{"formula": "Al2O3 (amorphous, 7.2 surface F per nm²)", "case": "intact adsorbed SiMe3Cl, at a coverage of 0.90/nm²", "xc": "r²SCAN on r²SCAN+rVV10 geometries", "remark": "one small patch, and a learned potential made the glass; the surface is metastable, as it has a lower form", "shift of the vacuum level by the adsorbate (relative to the adsorbate-free surface) [eV]": -1.15}
{"formula": "hydroxylated monoclinic HfO2(-111), with 2.3 terminal OH and 2.3 bridging OH per nm²", "case": "reacted acetylacetone (enol) (split into C5H7O2 (on Hf) and H (on O)), coverage 0.76 per nm²", "xc": "r²SCAN on r²SCAN+rVV10 geometries", "remark": "other products may be lower", "shift of the vacuum level by the adsorbate (relative to the adsorbate-free surface) [eV]": -0.74}
{"formula": "dehydrated a-SiO2 (strained, exposed Si sites, 1.4 free OH nm⁻²)", "case": "reacted SiHCl3 (split into Cl3Si (on O) and H (on Si)), at a coverage of 0.69/nm²", "xc": "r²SCAN on r²SCAN+rVV10 geometries", "remark": "one small patch, and a learned potential made the glass; the surface is metastable, as it has a lower form; other products may be lower", "shift of the vacuum level by the adsorbate (relative to the adsorbate-free surface) [eV]": 0.13}
{"formula": "H-covered Si(100)-p(2×1) with all dimers doubly occupied (one H per dimer Si)", "case": "reacted ClF3 (split into Cl (on Si) and 3 × F (on Si)), at a coverage of 0.85/nm²", "xc": "r²SCAN on r²SCAN+rVV10 geometries", "remark": "other products may be lower", "shift of the vacuum level by the adsorbate (relative to the adsorbate-free surface) [eV]": 0.43}